1. SiF4 adsorbed on bare Pt(111), coverage 0.94 per nm², intact: r2SCAN+rVV10 shortest nonbonded distance from adsorbate F to surface Pt 3.11 Å, largest change in Si-F bond length on adsorption 0.003 Å